Simulation summary

monoclinic Na₂CO₃ (+2% biaxial strain in the (010) plane, other dimensions held) was studied in HSE06@PBE, where its calculated bandgap energy equals 5.8 eV.
In experiments on ZnS (P63mc), the band gap is 3.91 eV (2H, 2 K, gap at Gamma). Within r²SCAN, wurtzite ZnS (P63mc) (started as wurtzite) is found to have a calculated bandgap energy of 2.6 eV.
Pt₂Ni₃Ge₂Si₃ (P3m1) (at 6 GPa) was studied in PBEsol, where its calculated bandgap energy equals 0.0 eV.
Within PBE, ordered Zr₀.₅Hf₀.₅Se₂ (P4̄m2) (at 0.5 GPa) is found to have a calculated bandgap energy of 0.3 eV.
Within HSE06@PBE, ordered Ge₀.₇₅Si₀.₂₅O₂ (C2/m) (+2.25% uniaxial strain along [100]) is found to have a calculated bandgap energy of 4.1 eV.
ordered Ge₀.₂₅Si₀.₇₅O₂ (Cmmm) was studied in r²SCAN, where its calculated bandgap energy equals 4.3 eV.
As measured, Cs2O (R-3m) has a band gap of 2.1 eV (n-type, approximate). Within HSE06@PBE, anti-CdCl2-type Cs₂O (-1.2% biaxial strain in the (0001) plane) is found to have a calculated bandgap energy of 2.3 eV.
ordered Sn₀.₅Ge₀.₅O₂ (P2/c) (+2% biaxial strain in the (001) plane) was studied in HSE06@PBE, where its calculated bandgap energy equals 2.6 eV.
Al3GaBi4 (P-43m) (+1% biaxial strain in the (001) plane, other dimensions held) was studied in PBE, where its calculated bandgap energy equals 0.0 eV.
An atomically thin sheet of ordered ReS₀.₅Se₁.₅ was studied in HSEsol, where its calculated bandgap energy equals 0.0 eV.
Within PBEsol, HfNi₄Sn (F4̄3m) (+1% biaxial strain in the (001) plane) is found to have a calculated bandgap energy of 0.0 eV.
ordered In₀.₇₅Ga₀.₂₅N (Cm) was studied in WC, where its calculated bandgap energy equals 0.0 eV.
As measured, unstrained In0.5Ga0.5Sb (alloy, F-43m) has a band gap of 0.43 eV. CuAu-ordered In₀.₅Ga₀.₅Sb (-1.5% biaxial strain in the (110) plane) was studied in HSEsol (remark: doubtful: the step to a band edge, which was taken from another method's bands, may not hold here), where its calculated bandgap energy equals 0.0 eV.
HfPtS₄ (P2/m) was studied in r²SCAN, where its calculated bandgap energy equals 0.9 eV.
Sr₂OI₂ (Cmmm) was studied in PBE, where its calculated bandgap energy equals 2.5 eV.
Within PBEsol, MnSn₂ (I4/mcm) (-0.75% biaxial strain in the (100) plane) is found to have a calculated bandgap energy of 0.0 eV.